ωB97M-V/SMD//B3LYP-D4 with no outer waters predicts that [Cu(C6H5O)(H2O)](aq) (linear, singlet, ligand bound by 1 phenolic O; ligand, in any protonation state: phenolate) has a Wiberg bond order from Cu to the ligand's phenolic O of 0.28 and a Wiberg bond order from Cu to water of 0.19.